Computed values

SOGGA gives ZrTiVN4 (space group Cmc21, No. 36) (remark: doubtful: it includes the strain energy of another functional's geometry) an enthalpy of formation of -1.47 eV/atom.
HSE06 predicts that Hg substituting for Li in LiSbF6 (space group R-3) (1 in 4) (remark: doubtful: it includes the strain energy of another functional's geometry) has a substitution energy of 5.74 eV.
PET-MAD-S 1.6 (machine-learned potential) predicts that a neutral In antisite on the Rh site (In_Rh) in IrRhIn2 (space group P4/mmm, No. 123) (32-atom cell, from the pure elements) has a defect formation energy of 2.03 eV.
HSE06 predicts that substitutional Pb on the Nb site (Pb_Nb) in LiNbO2 (space group P63/mmc, No. 194) (1 in 8) has a calculated gap between the highest occupied and lowest unoccupied levels of 0.000 eV, a net spin magnetic moment per cell of 1 Bohr magnetons and a largest atomic spin magnetic moment of 0.121 Bohr magnetons.
r2SCAN gives F substituting for O in La4O (space group Pm-3m) (12.5% F) (remark: doubtful) a N(E) within ~0.4 eV of EF of 1.042 states/eV per atom.
HSE06 predicts that substitutional Sn on the Si site (Sn_Si) in Y4SiAsS2 (space group P2/m, No. 10) (1 in 4) has a N(E) within ~0.4 eV of EF of 0.192 states/eV per atom.
LDA predicts that a sheet of SnTeS4 (space group C2/m) (3 layers) has a calculated band gap of 0.59 eV.
HSE06 gives CaAg2Ga2 (space group P4/nmm, No. 129) a N(E) within ~0.2 eV of EF of 0.373 states/eV per atom.